DFT results

[transition-state theory on HSE06-D3(BJ)//r²SCAN+rVV10] amorphous Al2O3 with 7.2 OH/nm², MoCl5 adsorbed on a full inhibitor layer of acetic acid (bound by AcOH + OH* → C2H3O2* + H2O; 5.4 per nm²), 1.11 nm² surface unit cell, gas-phase pressure of 10 Pa (remark: not checked against measurements; one patch of a glass that a learned potential made; the reference layer relaxed to a lower form; the slab has a lower form; with estimated vibrations): log10 θ_mol,eq (fractional, non-reactive) at 400 °C = -6.9
[transition-state theory on rev-vdW-DF2//r²SCAN+rVV10] clean TiN(100), tricarbonyl(trimethylenemethane)ruthenium adsorbed on a full inhibitor layer of hexanethiol (bound by HexSH → C6H13S* + ½ H2; 5.6 per nm²), less one molecule per cell,, 1.78 nm² surface unit cell, gas-phase pressure of 10 Pa (remark: not checked against measurements; its electronic state is in doubt; with estimated vibrations): log10 θ_mol,eq (fractional, non-reactive) at 250 °C = -9.7
[transition-state theory on optB88-vdW//r²SCAN+rVV10] bare Mo(110), MoO2Cl2 adsorbed on a full inhibitor layer of C6H6 (bound by C6H6 → C6H5* + ½ H2; 2.6 per nm²), less one molecule per cell,, 1.54 nm² cell, gas at 10 Pa (remark: not checked against measurements; with estimated vibrations): log10 θ_mol,eq (fractional, non-reactive) at 400 °C = 0.0
[transition-state theory on HSE06-D3(BJ)//r²SCAN+rVV10] amorphous HfO2 with 6.7 OH per nm², HfCl4 adsorbed on a full inhibitor layer of pyrrole (bound by pyrrole + OH* → C4H4N* + H2O; 3.3 per nm²), less one molecule per cell,, 1.19 nm² cell, gas at 10 Pa (remark: not checked against measurements; one patch of a glass that a learned potential made; with estimated vibrations): log10 θ_mol,eq (fractional, non-reactive) at 250 °C = 0.0
[transition-state theory on optB88-vdW//r²SCAN+rVV10] amorphous SiO2 with 4.1 OH/nm², tricarbonyl(trimethylenemethane)ruthenium adsorbed on a full inhibitor layer of butylphosphonic acid (bound by BuPO3H2 + OH* → PC4H10O3* + H2O; 3.4 per nm²), less one molecule per cell,, 1.45 nm² surface unit cell, gas-phase pressure of 10 Pa (remark: not checked against measurements; one patch of a glass that a learned potential made; the slab has a lower form; with estimated vibrations): log10 θ_mol,eq (fractional, non-reactive) at 250 °C = -5.3
[transition-state theory on r²SCAN+rVV10] clean ruthenium (0001) surface, bis(acetylacetonato)dicarbonylruthenium adsorbed on a full inhibitor layer of aniline (bound by aniline → C6H6N* + ½ H2; 1.9 per nm²), less one molecule per cell,, 1.57 nm² surface unit cell, gas-phase pressure of 10 Pa (remark: not checked against measurements; with estimated vibrations): log10 θ_mol,eq (fractional, non-reactive) at 250 °C = 0.0
[transition-state theory on optB88-vdW//r²SCAN+rVV10] bare W(110), benzenethiol adsorbed, 1.13 nm² cell, gas at 10 Pa (remark: not checked against measurements): log10 θ_mol,eq (fractional, non-reactive) at 250 °C = 0.0
[transition-state theory on optB88-vdW//r²SCAN+rVV10] amorphous TiO2 with 4.1 OH/nm², H2O adsorbed on a full inhibitor layer of butylphosphonic acid (bound by BuPO3H2 + OH* → PC4H10O3* + H2O; 3.4 per nm²), 1.46 nm² surface unit cell, gas-phase pressure of 10 Pa (remark: r2SCAN+rVV10 missed its lab check on layers' densities and losses; one patch of a glass that a learned potential made): log10 θ_mol,eq (fractional, non-reactive) at 250 °C = -5.4
[transition-state theory on optB88-vdW//r²SCAN+rVV10] amorphous Si3N4, surface groups: 4.3 NH2/nm² + 4.3 NH/nm², bis(ethylcyclopentadienyl)ruthenium adsorbed on a full inhibitor layer of CF3COOH (bound by CF3COOH + NH2* → C2O2F3* + NH3; 3.4 per nm²), 1.16 nm² surface unit cell, gas-phase pressure of 10 Pa (remark: not checked against measurements; one patch of a glass that a learned potential made; the slab has a lower form; with estimated vibrations): log10 θ_mol,eq (fractional, non-reactive) at 250 °C = -6.0
[transition-state theory on r²SCAN+rVV10] hydroxylated monoclinic ZrO2(-111), with 4.5 bridging OH per nm², bis(ethylcyclopentadienyl)ruthenium adsorbed on a full inhibitor layer of aniline (bound by aniline + OH* → C6H6N* + H2O; 2.3 per nm²), less one molecule per cell,, 1.33 nm² cell, gas at 10 Pa (remark: not checked against measurements; with estimated vibrations): log10 θ_mol,eq (fractional, non-reactive) at 250 °C = -3.7
[transition-state theory on r²SCAN+rVV10] clean copper (111) surface, RuO4 adsorbed on a full inhibitor layer of acetic acid (bound by AcOH → C2H3O2* + ½ H2; 6.7 per nm²), less one molecule per cell,, 1.48 nm² surface unit cell, gas-phase pressure of 10 Pa (remark: not checked against measurements; the inhibitors move aside, over an unknown barrier; with estimated vibrations): log10 θ_mol,eq (fractional, non-reactive) at 250 °C = 0.0
[transition-state theory on ωB97M-V//r²SCAN+rVV10] amorphous Si2N2O with 1.7 NH2, 3.4 OH and 3.4 NH per nm², HfCl4 adsorbed, 1.18 nm² cell, gas at 10 Pa (remark: not checked against measurements; includes a surface proton's move; one patch of a glass that a learned potential made; the slab has a lower form): log10 θ_mol,eq (fractional, non-reactive) at 250 °C = 0.0
[transition-state theory on r²SCAN+rVV10] Cu2O(100) with 5.6 bridging OH per 100 Å² (model for the native oxide on copper), tetrakis(dimethylamido)hafnium adsorbed on a full inhibitor layer of bis(dimethylamino)dimethylsilane (bound by SiMe2(NMe2)2 + H* → SiC4H12N* + C2H7N; 1.4 per nm²), 1.43 nm² surface unit cell, gas-phase pressure of 10 Pa (remark: not checked against measurements; with estimated vibrations): log10 θ_mol,eq (fractional, non-reactive) at 250 °C = -6.2
[transition-state theory on r²SCAN+rVV10] Si(100)-(2×1) with H-Si-Si-H surface dimers (one H per dimer atom), butanal adsorbed, 1.18 nm² surface unit cell, gas-phase pressure of 10 Pa (remark: not checked against measurements): log10 θ_mol,eq (fractional, non-reactive) at 250 °C = -9.6